Simulation summary

compound & case & method & remark & shortest Si-Mo bond length between adsorbate and surface [Å] & shortest H-Mo bond length between adsorbate and surface [Å] & largest change in Si-H bond length on adsorption [Å] & largest change in Si-Cl bond length on adsorption [Å] \\
\hline
SiH₃Cl on unpassivated, bare Mo(110) & non-dissociative adsorption, θ = 0.89 nm⁻² & r²SCAN+rVV10 & at best metastable, as a reacted form is lower in r2SCAN+rVV10 & 2.49 & 1.81 & 0.260 & 0.002 \\